First-principles data

Formula	Symmetry	Method	Result
La4PtAg3	P4/mmm	r²SCAN	partial DOS of La 5d states at E$_F$ per eV and La atom 1.13; partial DOS of La 4f states at E$_F$ per eV and La atom 0.13; partial DOS of Pt 5d states at E$_F$ per eV and Pt atom 0.25; partial DOS of Ag 4d states at E$_F$ per eV and Ag atom 0.073
AlGaAu$_6$Ba$_2$	C2/m	r²SCAN	partial DOS of Ba 5d states at E$_F$ per eV and Ba atom 0.45; partial DOS of Au 5d states at E$_F$ per eV and Au atom 0.057; partial DOS of Ga 4s states at E$_F$ per eV and Ga atom 0.057; partial DOS of Ga 4p states at E$_F$ per eV and Ga atom 0.48; partial DOS of Al 3p states at E$_F$ per eV and Al atom 0.46
TaNiRhPt	I-4m2	r²SCAN	partial DOS of Ta 5d states at E$_F$ per eV and Ta atom 0.48; partial DOS of Ni 3d states at E$_F$ per eV and Ni atom 1.02; partial DOS of Rh 4d states at E$_F$ per eV and Rh atom 0.57; partial DOS of Pt 5d states at E$_F$ per eV and Pt atom 0.31
Ca2Rh4AlSi3	P-4m2	r²SCAN	partial DOS of Ca 3d states at E$_F$ per eV and Ca atom 0.32; partial DOS of Rh 4d states at E$_F$ per eV and Rh atom 0.37; partial DOS of Al 3p states at E$_F$ per eV and Al atom 0.41; partial DOS of Si 3p states at E$_F$ per eV and Si atom 0.36